SeSi3 (Cmcm); r²SCANh; computed band gap: 0.58 eV
BC5Na (P-6m2); GW (G₀W₀@r²SCAN); computed band gap: 0.80 eV